Simulation summary

DFT-r2SCAN run on Pd3S2 [R32] finished: λ⟨ω²⟩ (r2SCAN, with any SOC correction) = 151 meV², ω_log (r2SCAN, with any SOC correction) = 17.1 meV
Eliashberg theory (on r2SCAN's linear response, with PBEsol's spin-orbit correction) run on Sr3Hg2In9 [Immm] finished: λ⟨ω²⟩ (r2SCAN, with any SOC correction) = 39 meV², ω_log (r2SCAN, with any SOC correction) = 5.9 meV
DFT-r2SCAN run on CoNiSi4 [R-3m] finished: λ⟨ω²⟩ (r2SCAN, with any SOC correction) = 292 meV², ω_log (r2SCAN, with any SOC correction) = 29.3 meV
DFT-r2SCAN run on BaRh6Si4 [P-6m2] finished: λ⟨ω²⟩ (r2SCAN, with any SOC correction) = 145 meV², ω_log (r2SCAN, with any SOC correction) = 20.7 meV
Eliashberg theory (on r2SCAN's linear response, with PBEsol's spin-orbit correction) run on Ra3SbO [Pm-3m] finished: λ⟨ω²⟩ (r2SCAN, with any SOC correction) = 59 meV², ω_log (r2SCAN, with any SOC correction) = 6.8 meV
DFT-r2SCAN run on ZrNbSi [Pnma] finished: λ⟨ω²⟩ (r2SCAN, with any SOC correction) = 222 meV², Allen–Dynes logarithmic average frequency = 22.6 meV
DFT-r2SCAN run on Sc2CoAl4Si2 [I4/mmm] finished: λ⟨ω²⟩ (r2SCAN, with any SOC correction) = 148 meV², ω_log (r2SCAN, with any SOC correction) = 27.4 meV
Eliashberg theory (on r2SCAN's linear response, with PBEsol's spin-orbit correction) run on TaTe3 [Cmcm] finished: λ⟨ω²⟩ (r2SCAN, with any SOC correction) = 80 meV², ω_log (r2SCAN, with any SOC correction) = 10.8 meV